Formula; Space group; Case; Functional; Remark; Result
H3PO4-mediated Si–O bond cleavage of Si(OH)2F-OH in water; -; associative attack at 1 molar etchant, with 3 more water molecules included explicitly; LC-ωPBE-D3(BJ)/SMD//B3LYP-D4; this method missed its lab check; "free energy of the pre-reaction complex with respect to the isolated reactants at 25 °C 15.6 kJ/mol; Gibbs free energy of the first transition state (Si-O bond formation) relative to the separated reactants at 25 °C 39.1 kJ/mol; free energy of intermediate 1 (adduct) at 25 °C with respect to the separated reactants 24.9 kJ/mol; relative free energy at 25 °C of the adduct formed as the second intermediate, with the sum of the isolated reactants set to zero 33.5 kJ/mol; Gibbs energy ΔG of the Si–O bond-breaking transition state TS3 at 25 °C referenced to infinitely separated reactants 46.6 kJ/mol; Gibbs free energy of the product complex relative to the separated reactants at 25 °C 15.2 kJ/mol"
amorphous GaZnO_x (Ga/Zn = 2/1); -; "O atom (bonded to 2 Ga and 1 Zn; 3.80 Å from the defect) at an O vacancy (charge 0; the missing O was bonded to 1 Ga and 2 Zn; nearest metals Zn at 1.3 Å, Ga at 1.8 Å, Zn at 2.8 Å, Ga at 3.0 Å and Zn at 3.1 Å)"; r²SCAN; "not checked against measurements; a learned potential made the glass; includes a lasting rearrangement of the glass; with the core hole its sign may differ"; "initial-state O 1s core-level binding energy shift relative to the O average in the defect-free film -0.39 eV; initial-state ΔBE(O 1s) vs. the same atom without the defect -0.23 eV"
a-InGaZnO4 (cooling rate 3 K/ps); -; In atom (bonded to 6 O at 2.09 to 2.29 Å) (the higher in coupling of 2 such), defect-free, melt-quenched sample 8; HSE06 on r²SCAN geometries; "such values missed their lab check, which had only other elements; a learned potential made the glass"; nuclear quadrupole interaction constant C_Q(¹¹⁵In) 128 MHz
clean (-111) face of ZrO2 in the monoclinic phase; -; C atom (bonded to 3 H and N, and to Zr of the surface) of intact adsorbed HfCp(NMe2)3, surface concentration Γ = 0.75 nm⁻²; r²SCAN ΔSCF on r²SCAN+rVV10 geometries; not checked against measurements; "C 1s binding energy shift vs. C bound to 3 H and N in HfCp(NMe2)3 vapor 0.11 eV; C 1s core-electron binding-energy shift excluding final-state screening, relative to C coordinated by 3 H and N in gas-phase HfCp(NMe₂)₃ 1.48 eV; final-state contribution to the C 1s core-level shift relative to C bonded to 3 H and N in gas-phase HfCp(NMe2)3 -1.37 eV"
a-In-Ga-Zn-O (In:Ga:Zn = 2:2:1) containing an H_i defect; -; average of all samples; HSE06 (relaxed in HSE06); "a learned potential made the glass; the activation energy is too high, to judge by measurements"; long-range migration barrier from the lowest-energy site, charge state +1 1.36 eV
clean W(110) surface; -; "reaction Hf(NEtMe)4 → C12H31HfN4* + H* (by C-H scission; Hf(NEtMe)4 = tetrakis(ethylmethylamido)hafnium) at a full inhibitor layer of 3-hexyne (bound by hexyne → C6H9* + ½ H2; 3.4 per nm²), less one molecule per cell,, in-plane cell area 1.48 nm², pressure of the gas 10 Pa"; transition-state theory on r²SCAN+rVV10; "not checked against measurements; assumes that the H is carried off; with estimated vibrations"; "log10(net TOF / s⁻¹) at 150 °C, without competing reactions -2.3; log10(net TOF / s⁻¹) at 250 °C, without competing reactions -3.2; log10(net TOF / s⁻¹) at 350 °C, without competing reactions -3.9"
Si2ON2; Cmc21; arsenic replacing silicon; DD-RSH-CAM; this method missed its lab check; highest stable charge state 1 e
monoclinic (P21/c) HfO2 with Ba on 3.12% of the cation sites and compensating vacancies on 1.56% of the O sites; -; clamped to the polar phase's (001) plane at +3% biaxial strain, in its own lowest orientation, one quasi-random Hf31BaO63 cell; r²SCAN; not checked against measurements; "shortest lattice parameter of the pseudocubic cell 5.103 angstrom; bpc (apc ≤ bpc ≤ cpc) 5.184 angstrom; longest edge of the pseudocubic cell 5.427 angstrom"